- massicot (lead(II) oxide): r2SCAN+rVV10 bulk/shear modulus ratio 1.99, speed of sound (longitudinal) 2.26 km s⁻¹, vt 1.24 km s⁻¹, vm 1.38 km s⁻¹, Debye temperature 154 K, theoretical minimum κL 0.37 W m⁻¹ K⁻¹
- LaAuO (R-3m): r²SCAN mh* (ab plane) 2.3 m₀, mh* along c 0.56 m₀